| Compound | System | Method | Shortest H_ads–As_surf bond distance [angstrom] |
|---|---|---|---|
| hydrogen adatom on the clean GaAs (110) surface | 0.74/nm² coverage | r2SCAN+rVV10 | 1.51 |